Computed values

We ran PET-OMat-S (machine-learned potential) on BiInCs2BrCl5 (space group I4mm, #107) (remark: doubtful: the cell and its end members may not have kept one structure) and found that its mixing enthalpy with respect to Fm-3m Cs2InBiCl6 and Fm-3m Cs2InBiBr6 is -1.991 meV/atom.

We ran GGA-PBE on BiInCs2Br4Cl2 (space group I4/mmm, #139) (remark: doubtful: the cell and its end members may not have kept one structure) and found that its mixing enthalpy with respect to Fm-3m Cs2InBiCl6 and Fm-3m Cs2InBiBr6 is 1.374 meV/atom.